Computed values

Within r²SCAN+rVV10//rev-vdW-DF2, the surface reaction Ta(NH₃)Br₄(a) → Ta(NH₃)Br₃(a) + Br(a) on the N termination of ε-TaN(101̄1) (remark: this method puts whole depositions too far uphill) is found to have a reaction energy (each species adsorbed separately) of -1.32 eV. GaAs (space group F-43m) doped with 6.9×10²⁰ cm⁻³ Ge occupying 3.12% of the As sublattice (non-SOC calculation, ordered array of neutral impurities, host at its undoped r2SCAN lattice constants) was studied in LAK on r²SCAN geometries (remark: not checked against measurements), where its calculated band gap of the undoped host equals 1.414 eV. Within r²SCAN+rVV10, a Pca2_1 ZrO₂ (011) slab in vacuum (8 cation layers) (polar axis: c, adsorbed H₂O: 3 per face, cell area: 38 Å²) (remark: not checked against measurements) is found to have a polar displacement in the film's middle as a share of the bulk's (along the bulk's direction) of 67 %, a polar displacement of the cations relative to the anions in the film's middle (in-plane magnitude) of 0.202 Å and a polar displacement of the cations relative to the anions in the film's middle (toward the positive face) of 0.070 Å. *Al(N(CH₃)₂)2F → *Al(N(CH₃)₂)2 + *F on γ-TiAl(110) (Al-terminated) was studied in harmonic transition-state theory on r²SCAN+rVV10//rev-vdW-DF2 (remark: the same calculation in rev-vdW-DF2 missed its lab check on barriers; the slab's lower magnetic state isn't used), where its log10 of the forward rate constant in s⁻¹ (200 °C) equals 5.0, its log10 of the forward rate constant in s⁻¹ (300 °C) equals 6.5, its log10 of the forward rate constant in s⁻¹ (400 °C) equals 7.5, its log10 of the backward rate constant in s⁻¹ (300 °C, per site at unit coverages) equals 10.9 and its log10 of the reaction probability per collision from the gas (300 °C) equals 0.0. The etch step (*Si)2(*SiF)SiF + NH3(g) → (*Si)2(*SiF)Si(NH2) + HF(g) (NH3 replacing F) on silicon (100) surface in the 2×1 reconstruction with one fluorine atom at each end of every dimer (supercell cross-section 1.18 nm²) was studied in RPBE//r²SCAN+rVV10 (remark: not checked against measurements), where its adsorption energy before reaction (negative if bound) equals -0.08 eV, its reaction energy (from the separated reactants to the separated products) equals 0.63 eV, its reaction energy (from the separated reactants to the adsorbed products, before desorption) equals 0.59 eV and its desorption energy of the gaseous product equals 0.04 eV. Within r2SCAN meta-GGA, an O atom (bonded to 1 In, 2 Ga and 1 Zn; 3.94 Å from the defect) at interstitial H (charge -1; as a hydroxyl; nearest metals Zn at 2.6 Å, In at 2.6 Å, In at 2.7 Å, Ga at 3.0 Å and In at 3.4 Å) in amorphous InGaZnO₄ cooled from the melt at 270 K/ps (remark: such values missed their lab check; a learned potential made the glass; metals trap two of the electrons, and in HSE06 such forms are almost never as stable as charge +1) is found to have a quadrupole coupling C_Q of ¹⁷O of 3.38 MHz and a field-gradient asymmetry η of 0.74. a free pair of neutral lithium and krypton atoms (lowest state found, φ defined by V(r) = (Z_1Z_2e²/4πε_0r)φ(r)) was studied in scalar-relativistic r²SCAN (remark: not checked against measurements), where its screening function (0.1 Å apart) equals 0.487, its screening function (0.125 Å apart) equals 0.422, its screening function (0.15 Å apart) equals 0.367, its screening function (0.2 Å apart) equals 0.281, its screening function (0.25 Å apart) equals 0.222 and its screening function (0.3 Å apart) equals 0.181. Hf(NMe2)4 adsorbed on fluorinated bixbyite In2O3(111), with 3.4 bridging F per nm² (coverage 0.56 per nm², intact) was studied in rev-vdW-DF2//r²SCAN+rVV10 (remark: not checked against measurements; a bond of the surface opens), where its adsorption energy (negative if bound) equals -2.32 eV. Tetrakis(dimethylamido)hafnium adsorbed on a full inhibitor layer of (dimethylamino)trimethylsilane (bound by SiMe3(NMe2) → SiC5H14N* + ½ H2; 2.0 per nm²), less one molecule per cell, on Co(0001) (clean surface) (simulation cell cross-section 1.47 nm²) was studied in r²SCAN+rVV10 (remark: not checked against measurements), where its molecular adsorption energy (negative if bound) equals -1.16 eV. Within r²SCAN+rVV10//rev-vdW-DF2, the surface reaction CHCHCHCHCHO* + O* ⟶ CHCHCHCCHO* + OH* on the Ir(111) slab (remark: the same calculation in rev-vdW-DF2 missed its lab check) is found to have an activation barrier from the separately adsorbed reactants of 1.31 eV. Al(Me-amd)Cl₂ on CoAl(110) terminated by both Al and Co (Me-amd: N,N'-dimethylacetamidinate) was studied in rev-vdW-DF2, where its longest C-N bond length within the adsorbate equals 1.48 Å, its C-C bond length within the adsorbate equals 1.50 Å and its longest Al-Cl bond length within the adsorbate equals 2.33 Å. the elementary step SiH₂Cl₂* → SiHCl₂* + H* at the Co/Si-terminated (100) surface of CoSi was studied in rev-vdW-DF2 (remark: this method missed its lab check; it probably has a faster way to split), where its activation barrier from the adsorbed reactant equals 0.30 eV and its energy of the transition state relative to the gas-phase reactant equals -1.36 eV. Within ωB97X-D3(BJ), gaseous MnI(CO)5⁺ (doublet, cation of: pentacarbonyliodomanganese) is found to have a zero-point energy of 1.168 eV. An O atom (neighbours Zn at 1.95 Å (which has 4 O), Zn at 2.04 Å (4 O), In at 2.21 Å (5 O), In at 2.23 Å (6 O)) in amorphous indium zinc oxide with an atomic In:Zn ratio of 1:1 (pristine structure from quench run 3) was studied in r2SCAN meta-GGA (remark: not checked against measurements; a learned potential made the glass), where its initial-state O 1s binding-energy shift (relative to its element's mean in the defect-free film) equals -0.09 eV. Within r2SCAN meta-GGA, an O atom (bonded to 1 In and 3 Zn; 3.28 Å from the defect) at an O vacancy (charge 0; the missing O was bonded to 2 In and 2 Zn; nearest metals Zn at 1.6 Å, In at 2.0 Å, Zn at 2.2 Å, In at 2.6 Å and Zn at 2.7 Å) in amorphous In-Zn oxide (In:Zn = 1:3) (remark: not checked against measurements; a learned potential made the glass; it may ionize in a larger cell; with the core hole its sign may differ) is found to have an initial-state O 1s binding-energy shift (relative to its element's mean in the defect-free film) of -0.36 eV and an initial-state O 1s binding-energy shift (relative to the same atom without the defect) of 0.17 eV. An interstitial chlorine atom (Clᵢ) in 3R-MoS₂ was studied in DD-RSH-CAM (remark: a lower state may be missing; this method missed its lab check), where its transition level above valence band (+1/-1) equals 0.68 eV and its transition level below conduction band (+1/-1) equals 0.70 eV.